Calculated properties

[PBE] HfMo2TiO8 (P2/m): mean density of states in a window of roughly ±0.4 eV centred on EF = 0.411 states/eV per atom, near-EF spin polarization = 75.31 %, highest spin moment of any atom = 1.517 μ_B
[LAK] TaZrSe₄ (C2/c, #15), Al at the Zr position, with 25% aluminum: mean density of states in a window of roughly ±0.4 eV centred on EF = 0.330 states/eV per atom
[r2SCAN] HfZrW₂O₈ (C222, #21): mean density of states in a window of roughly ±0.4 eV centred on EF = 0.416 states/eV per atom
[PBE] FeNiSi₄ (R-3m, #166): mean density of states in a window of roughly ±0.4 eV centred on EF = 0.419 states/eV per atom
[r2SCAN] V₂CN (P4/mmm, #123): mean density of states in a window of roughly ±0.4 eV centred on EF = 0.666 states/eV per atom
[r2SCAN+rVV10] Hf₃Zr₂N₅ (C2/m, #12): mean density of states in a window of roughly ±0.4 eV centred on EF = 0.304 states/eV per atom
[LDA] Si₂CGe (Cm, #8), neutral C-site vacancy, (10-10) biaxial strain ε = +2% (indexed on the ordered crystal's axes), 32 atoms per cell: mean density of states in a window of roughly ±0.4 eV centred on EF = 0.173 states/eV per atom
[LDA] Si₇C (P-43m, #215): mean density of states in a window of roughly ±0.4 eV centred on EF = 0.079 states/eV per atom
[GFN1-xTB (tight binding)] Si₄CGe₃ (Amm2, #38): mean density of states in a window of roughly ±0.4 eV centred on EF = 0.161 states/eV per atom
[rVV10] ThIrGa (P31m, #157): mean density of states in a window of roughly ±0.4 eV centred on EF = 0.635 states/eV per atom
[r2SCAN] Ta₂VNb₃C₆ (C2/m, #12): mean density of states in a window of roughly ±0.4 eV centred on EF = 0.358 states/eV per atom
[r2SCAN] FeCuIr₄Se₈ (F-43m, #216) (remark: not the ground state): mean density of states in a window of roughly ±0.4 eV centred on EF = 0.390 states/eV per atom, near-EF spin polarization = -28.11 %, highest spin moment of any atom = 3.436 μ_B